First-principles data

formula; symmetry; system; functional; remark; E_f [eV]
NiAs-type AlP; P63/mmc; neutral interstitial phosphorus (P_i), 48-site supercell, μ_P at the P-rich limit; DFT-PBEsol; -; 2.07
EuI2; Pbca; neutral I vacancy (3-fold site), 24-atom cell, I-rich; DFT-HSE06; doubtful: it includes the strain energy of another functional's geometry; 3.58
ordered Si0.5Ge0.1875Sn0.3125; P1; neutral vacancy on the silicon sublattice (VSi) (site 1 of 8), supercell size: 32 atoms, reference: pure elements; DFT-r2SCAN; -; 2.09
Zn6SeTe5; Pm; neutral antisite zinc on the tellurium sublattice (ZnTe) (site 2 of 5), supercell size: 24 atoms, reference: pure elements; DFT (LDA); doubtful: it includes the strain energy of another functional's geometry; 3.51
Sr2Pt3AuAs4; P-4m2; neutral antisite strontium on the platinum sublattice (SrPt) (4-fold site), supercell size: 40 atoms, reference: pure elements; PET-OMAD-S (machine-learned potential); -; -0.11
La6YS8; I4/mmm; neutral vacancy on the sulfur sublattice (VS) (6-fold site), supercell size: 30 atoms, reference: pure elements; TM; doubtful: it includes the strain energy of another functional's geometry; 5.03
ZrPd6Au2; C2/m; neutral Pd vacancy (next to 3 Au and 9 Pd), 36-atom cell, from the pure elements; PET-MAD-S 1.6 (machine-learned potential); -; 1.30
Sr4N2BrI; R-3m; neutral vacancy on the strontium sublattice (VSr) (site 1 of 2), supercell size: 32 atoms, reference: pure elements; PET-OMat-S+D3(BJ) (machine-learned potential); -; 4.38
KTcCl3; Cc; neutral vacancy on the potassium sublattice (VK) (site 1 of 2), supercell size: 40 atoms, reference: pure elements; DFT-PBEsol; -; 2.83
Ga3Al5N7As; Cm; neutral vacancy on the nitrogen sublattice (VN) (site 6 of 7), supercell size: 32 atoms, reference: pure elements; mBEEF; doubtful: it includes the strain energy of another functional's geometry; 4.73
WMo5N3; P3m1; neutral antisite molybdenum on the tungsten sublattice (MoW), supercell size: 36 atoms, reference: pure elements; r²SCAN+SOC; -; -0.28
Zn3Ga5; R-3m; neutral vacancy on the gallium sublattice (VGa) (next to 6 Ga), 32-site supercell, μ_Ga at the Ga-rich limit; DFT-PBEsol; doubtful; 0.04
GaAl6P3As4; P-1; neutral Ga-on-As antisite (next to 4 Al and 2 Ga), 28-atom cell, from the pure elements; WC; doubtful: it includes the strain energy of another functional's geometry; 0.62
In4GaAl3Sb8; R3m; neutral vacancy on the antimony sublattice (VSb) (next to 1 Ga and 3 In), supercell size: 32 atoms, reference: pure elements; vdW-DF-cx; doubtful: it includes the strain energy of another functional's geometry; 2.05
La2CuZnSi2; P-6m2; neutral vacancy on the lanthanum sublattice (VLa), supercell size: 24 atoms, reference: pure elements; AM05; doubtful: it includes the strain energy of another functional's geometry; 4.16
Pb2CdSn3S6; P-1; neutral vacancy on the tin sublattice (VSn) (5-fold site), supercell size: 36 atoms, reference: pure elements; DFT-r2SCAN; doubtful: it includes the strain energy of another functional's geometry; 0.70
In2Ga2S5Se; C2; neutral vacancy on the sulfur sublattice (VS) (site 2 of 3), supercell size: 30 atoms, reference: pure elements; TM; doubtful: it includes the strain energy of another functional's geometry; 3.06
InAl4PAs4; Imm2; neutral hydrogen interstitial (H_i), supercell size: 50 atoms, reference: pure elements; LAK; doubtful: it includes the strain energy of another functional's geometry; 2.30
Mg2Cd3HgTe6; P-4m2; neutral interstitial magnesium (Mg_i), supercell size: 24 atoms, reference: pure elements; PET-OMat-S (machine-learned potential); -; -0.30
Au3Ag; P63/mmc; neutral vacancy on the silver sublattice (VAg), 24-site supercell, μ_Ag at the Ag-rich limit; DFT-r2SCAN; -; 0.79
Mg3La3AuIn2; P31m; neutral vacancy on the indium sublattice (VIn), supercell size: 27 atoms, reference: pure elements; DFT-HSE06; doubtful: it includes the strain energy of another functional's geometry; 1.93
NbWMoS6; P3m1; neutral antisite sulfur on the tungsten sublattice (SW), supercell size: 36 atoms, reference: pure elements; HSE06+D3(BJ); doubtful: it includes the strain energy of another functional's geometry; 6.65
GaAl3N3As; P3m1; neutral vacancy on the nitrogen sublattice (VN) (next to 1 Al and 3 Ga), supercell size: 32 atoms, reference: pure elements; DFT-PBEsol; -; 3.14
RuPb3O6; Cmc21; neutral vacancy on the oxygen sublattice (VO) (site 1 of 4), supercell size: 40 atoms, reference: pure elements; r²SCAN+rVV10; -; 1.67